First-principles data

* InGaZnO4 in the amorphous phase, Ga atom (neighbours O at 1.83, 1.84, 1.89 and 1.94 Å; nearest metal Ga at 2.95 Å; 4.51 Å from the defect) at an O vacancy (charge +1; the missing O was bonded to 2 In and 1 Zn; nearest metals In at 1.9 Å, In at 2.2 Å, Zn at 2.5 Å, Ga at 3.4 Å and Ga at 3.6 Å): HSE06 on r²SCAN geometries (remark: a learned potential made the glass; this form is never the stable one in HSE06) s-projected atomic spin population (PAW sphere) 0.003 electrons, atomic p spin population (PAW sphere) 0.005 electrons, local d spin magnetization in the PAW sphere 0.002 electrons
* α-quartz SiO2 (space group P3221), B on Si's site, charge -1, C2 symmetry: HSE06 at r²SCAN's lattice mean separation of the defect's boron atom from 4 neighbouring oxygen atoms 1.466 Å
* Ru(0001) surface with a full monolayer of hydrogen adsorbed at fcc sites, reaction BuSH → SH* + C4H9* (BuSH = butanethiol), 1.01 nm² supercell: optB88-vdW//r²SCAN+rVV10 (remark: not checked against measurements) reaction energy to the adsorbed products relative to the separated reactants (annealed surface) 0.10 eV
* Mo(110) slab with a p(2×1) array of O adatoms in threefold-coordinated hollows (½ monolayer), surface Mo atom (bonded to O and 10 Mo, and to F of the adsorbate; 1.1 Å below the adsorbate-free surface's top heavy atom; one of 4 alike) beside reacted F2 (split into 2 × F (on Mo)), at a coverage of 0.89/nm²: r²SCAN ΔSCF on r²SCAN+rVV10 geometries (remark: its lab check passed, but had no case like this; other products may be lower) EB(Mo 3d5/2) (EF = 0, calibrated to one experimental line) 228.13 eV, binding energy offset of the molybdenum 3d5/2 photoemission peak from the substrate's own peak 0.23 eV, Mo 3d5/2 XPS shift due to initial-state effects, measured from the substrate's own peak 0.36 eV, Mo 3d5/2 final-state shift vs. the substrate line -0.13 eV
* Si, defect pair of C in an interstitial position and a substitutional Sn dopant (C_i–Sn_Si), lowest-energy structure taken separately for each charge: DD-r²SCAN relaxation volume of the defect with charge 0 19.3 Å3, min. slope of formation energy vs. (001) biaxial tensile strain across orientational variants of the defect, charge 0 -241 meV/%, largest (most positive or least negative) strain derivative of the formation energy among defect orientations, (001) biaxial tension, q = 0 30 meV/%, strain derivative of the defect formation energy for uniaxial stress along [110] (tensile strain positive), charge state 0, minimum over defect orientations -149 meV/%, strain sensitivity of the defect formation energy under [110] uniaxial tensile stress, signed maximum over orientations (q = 0) 67 meV/%